DFT results

Task: estimate the HISS result for the (010) surface of iridium monosilicide [P2_1/c, no. 14] (slab thickness = 6.8 Å).
Answer: computed E_gap 0.0 eV

Q: What does DFT-r2SCAN give for Nb3N [Pnma]?
A: The computed E_gap is 0.0 eV.

Q: What does v2-sregTM give for Mg4CuO5 [I4/m]?
A: The computed E_gap is 0.0 eV.

Task: estimate the HSE12 result for the (100) surface of GdCuGa3 [I4mm] (4.1 Å film).
Answer: computed E_gap 0.0 eV